DFT results

Task: estimate the transition-state theory on optB88-vdW//r²SCAN+rVV10 result for the reaction SiMe3(NMe2) → SiMe3* + NMe2* (with further changes of bonds; SiMe3(NMe2) = (dimethylamino)trimethylsilane) on hydroxylated monoclinic HfO2(-111) surface with 2.3 terminal and 2.3 bridging OH groups per nm² (1.31 nm² slab cell, gas phase at 10 Pa) (remark: r2SCAN+rVV10 missed its lab check on sticking probabilities; a lower path may exist; with estimated vibrations).
Answer: log10 of the rate constant of the reaction from the adsorbed state in s⁻¹ (250 °C) 0.7

Task: estimate the transition-state theory on rev-vdW-DF2//r²SCAN+rVV10 result for the reaction [C6H5S]* + MoO2Cl2 → Cl* + [C6H5S]MoO2Cl at a full inhibitor layer of benzenethiol (bound by PhSH + NH2* → C6H5S* + NH3; 3.4 per nm²), less one molecule per cell, on a-Si3N4 surface bearing 4.3 NH2 groups and 4.3 NH groups per nm² (1.16 nm² slab cell, gas phase at 10 Pa) (remark: not checked against measurements; its edge-sharing tetrahedra may be unusually reactive; one patch of a glass that a learned potential made; the slab has a lower form; with estimated vibrations).
Answer: log10 of the rate constant of the reaction from the adsorbed state in s⁻¹ (400 °C) -2.1

Q: What does transition-state theory on rev-vdW-DF2//r²SCAN+rVV10 give for the reaction Mo(CO)6 → Mo(CO)5* + CO* at a full inhibitor layer of HCOOH (bound by HCOOH → CHO2* + ½ H2; 7.2 per nm²), less one molecule per cell, on bare Mo(110) (1.54 nm² cell, gas at 10 Pa) (remark: not checked against measurements; from a constrained structure, not a true saddle; the inhibitors move aside, over an unknown barrier; the top may be a constrained point on the way into the layer; with estimated vibrations)?
A: The log10 of the rate constant of the reaction from the adsorbed state in s⁻¹ (250 °C) is -6.0.

Task: estimate the transition-state theory on HSE06-D3(BJ)//r²SCAN+rVV10 result for the reaction Hf(NEtMe)4 → Hf(NEtMe)3* + NEtMe* (Hf(NEtMe)4 = tetrakis(ethylmethylamido)hafnium) on OH-terminated a-WO3 (4.1 OH/nm²) as a model for tungsten native oxide (1.46 nm² slab cell, gas phase at 10 Pa) (remark: r2SCAN+rVV10 missed its lab check on sticking probabilities; from a constrained structure, not a true saddle; one patch of a glass that a learned potential made; with estimated vibrations).
Answer: log10 of the rate constant of the reaction from the adsorbed state in s⁻¹ (250 °C) 10.4